| formula | case | functional | remark | result |
|---|---|---|---|---|
| isolated neutral Br–Kr diatomic system | lowest-energy state found, with respect to the isolated atoms | scalar-relativistic PBE0 | not checked against measurements | interaction energy (2.2 Å apart) 2.091 eV; interaction energy (2.4 Å apart) 0.906 eV; interaction energy (2.6 Å apart) 0.358 eV; interaction energy (2.8 Å apart) 0.120 eV; interaction energy (3 Å apart) 0.025 eV |
| isolated neutral Li–Na diatomic system | lowest-energy state found, with respect to the isolated atoms | scalar-relativistic r2SCAN | not checked against measurements | interaction energy (1.2 Å apart) 5.785 eV; interaction energy (1.3 Å apart) 4.236 eV; interaction energy (1.4 Å apart) 3.179 eV; interaction energy (1.5 Å apart) 2.411 eV; interaction energy (1.6 Å apart) 1.819 eV; interaction energy (1.8 Å apart) 0.940 eV |